Calculated properties

Calculations on Sc on Hf's site next to Y on Zr's site in HfZrO4 (space group Pc) (polar orthorhombic phase, Hf and Zr in alternate (001) planes, charge -1, spin 1/2, about C1 symmetry, nucleus: Hf with 7 O at 2.04 to 2.22 Å, 2.17 Å from the atom with the most spin) with DD-PBE0 on HSE06 geometries (remark: this charge is never the stable one) yield a N↑ − N↓ in the atom's Voronoi cell of -0.016 electrons. Calculations on C trapped at a vacancy of N in Ta4N3 (space group I4/mmm) (the lowest of the inequivalent N sites, C next to 6 Ta, including the vacancy's formation, C taken from diamond, removed N referred to the pure element) with PBEsol on rescaled r2SCAN geometries (remark: not checked against measurements) yield a dissolution energy neglecting zero-point vibrations of 0.92 eV. Calculations on a Ga atom (bonded to 4 O at 1.81 to 1.87 Å) in amorphous Ga-Zn oxide (Ga:Zn = 1:2) (defect-free, quenched sample 3) with r²SCAN (remark: such values missed their lab check; a learned potential made the glass) yield a nuclear quadrupole coupling constant C_Q of ⁷¹Ga of -14.7 MHz and a quadrupolar asymmetry parameter ηQ of 0.52. Calculations on InGaZnO4 (R3m) with [Lu_Ga] = 7.7×10²⁰ cm⁻³ (6.25% of all Ga sites) (host crystal with unmixed Ga and Zn layers at its undoped r2SCAN lattice constants, regularly spaced neutral dopants, without spin-orbit effects) with LAK on r2SCAN geometries (remark: not checked against measurements) yield a CB group velocity divided by that of the pristine host, corrected for supercell folding and taken at the level one electron per impurity atom would reach of 0.99, an unfolded CB spectral weight at EF assuming 1 e⁻ per dopant of 98 %, a Lu contribution to the conduction band at the energy reached by filling it with one electron per dopant of 0.7 % and a fraction of the conduction band on the replaced host atom prior to doping, at the filling level for one electron per dopant of 1.0 %. Calculations on grain boundary diffusion of C along the Σ7 (321)[-111] symmetric tilt boundary in fcc Ir with RPBE (remark: the same calculation in r2SCAN missed its lab check) yield a total activation energy for diffusion along [-111] of 0.65 eV, a total activation energy for diffusion along [1-45] of 1.05 eV, an activation energy in the easiest direction minus the bulk value of -0.84 eV and a segregation-corrected activation energy difference, Qgb + E_seg − Q_bulk (easiest direction) of -2.11 eV. Calculations on Pt substituting for Si (Pt_Si) in 3C-carborundum (space group F-43m, No. 216) (3C polytype, charge 0, spin 1, about Cs symmetry, nucleus: Pt with 4 C at 2.04 to 2.05 Å, part of the defect and with the most spin) with DD-PBE0 on HSE06 geometries (remark: transition-metal guests' couplings missed their lab check; the ground state is unsure; much of the isotropic part may be the PAW potential's error; the orbital term is left out, and may be large) yield an average of the three principal values of the ¹⁹⁵Pt hyperfine tensor of -451 MHz. Calculations on C2H4(ads) → CH2CH(ads) + H(ads) on Al-terminated Ni2Al3(10-11) with optB88-vdW//rev-vdW-DF2 (remark: not checked against measurements) yield a reaction energy relative to isolated adsorbed species, without coadsorbate interactions of 0.37 eV. Calculations on an F atom (bonded to N of the surface) of reacted ClF3 (split into ClF2 (with no bond to the surface) and F (on N)) on β-Si3N4(0001) with 6.0 NH2 and 6.0 NH per nm² (coverage 0.67 per nm²) with r2SCAN ΔSCF on r2SCAN+rVV10 geometries (remark: not checked against measurements; other products may be lower; less sure, as electrons probably drifted into a level that the hole pulls down) yield an EB(F 1s) minus mean EB of the 3 F bonded to Cl in gaseous ClF3 of -2.39 eV and a ΔEFS(F 1s) relative to the mean over 3 F atoms bonded to Cl in gaseous ClF3 of -1.73 eV. Calculations on Si3Ge (P-4m2) with Sb on 1.04% of the Si sites (3.8×10²⁰ cm⁻³) (ordered alloy, periodic array of neutral dopants, site beside 2 Si and 2 Ge, at the undoped r2SCAN lattice, site symmetry mm2, no spin-orbit coupling) with LAK on r2SCAN geometries (remark: not checked against measurements; another form is close in energy, and other methods may prefer it) yield an impurity potential seen by electrons 0.21 eV from EC at a crystal momentum transfer of 0.57 Å⁻¹ (rms matrix element × V_cell) of 4 eV Å³. Calculations on the reaction O-H* + SiMeCl3 → O-SiMeCl2* + HCl (first ligand exchange) on (0001) surface of α-Al2O3, hydroxylated with 15.3 bridging OH per nm² (cell area 1.37 nm²) with transition-state theory on HSE06-D3(BJ)//r2SCAN+rVV10 (remark: r2SCAN+rVV10 missed its lab check on barriers) yield a log_10 k(300 °C) for barrier crossing by the adsorbed reactant (k in s⁻¹) of 3.5 and a log_10 k(400 °C) for barrier crossing by the adsorbed reactant (k in s⁻¹) of 4.8. Calculations on the production of NiPr2⁻ plus TeCl by dissociative attachment of a free electron to vapor-phase TeCl(NiPr2) with CCSD(T)//ωB97X-D3(BJ) (remark: not checked against measurements) yield a 0 K thermochemical limit for the reaction of 1.23 eV. Calculations on tetragonal (P42/nmc) HfO2:Al,H with Al at a cation-site fraction of 3.12% and H at an anion-site fraction of 1.56% (0 GPa, Hf31AlO63H quasirandom supercell, single configuration) with r2SCAN+rVV10 (remark: this method missed its lab check; the tetragonal cell is distorted, and is tetragonal only on average) yield a tr(ε^S)/3 (static, relative) of 28.3, a lowest principal low-frequency permittivity at constant strain, electronic plus ionic of 17.5, an intermediate principal component of the static permittivity tensor (clamped) of 31.1 and a largest eigenvalue of the static dielectric tensor at fixed strain of 36.2. With HSE06 on r2SCAN geometries, we obtain for an O atom (bonded to 1 In and 2 Ga at 1.82 to 2.11 Å) in a-In–Ga–Zn–O with cation ratio In:Ga:Zn = 1:4:1 (undefected host, quenched structure no. 5) (remark: such values missed their lab check; a learned potential made the glass) a ¹⁷O quadrupolar coupling constant C_Q of 5.02 MHz. Calculations on Ru36Al24C40 (amorphous) (generated by the melt-quench method, ionic motion neglected) with PBEsol + Kubo-Greenwood (remark: the same calculation in r2SCAN missed its lab check on glasses; the true value may be far higher, owing to localization; some light atoms bonded to each other; not fully relaxed; a learned potential made the glass) yield a residual resistivity of 370 μΩ-cm. Calculations on Ca substituting for La (Ca_La) in rhombohedral lanthanum aluminium oxide (space group R-3c, No. 167) (charge -1, atom: Al with 6 O at 1.89 to 1.92 Å, 3.3 Å from the defect) with r2SCAN ΔSCF (remark: such values missed their lab check, which had only other elements) yield an Al 2p BE shift vs. pristine crystal of -0.13 eV, an initial-state component of the aluminum 2p XPS chemical shift, referenced to the defect-free host of -0.14 eV and a screening contribution to the Al 2p binding-energy shift with respect to the pristine crystal of 0.01 eV. Calculations on Mo substituting for Ga (Mo_Ga) in β-gallium sesquioxide (charge 0, spin 3/2, on the Ga site with 6 O at a mean 2.00 Å, about Cs symmetry, nucleus: Ga with 6 O at 1.93 to 2.08 Å, 3.09 Å from the atom with the most spin, mean of 2 alike) with DD-PBE0 on HSE06 geometries (remark: the isotropic part lacks core polarization) yield a ⁶⁹Ga isotropic hyperfine coupling of 47.2 MHz and an anisotropic part (A∥ − a_iso)/2 of the ⁶⁹Ga hyperfine interaction of 0.85 MHz.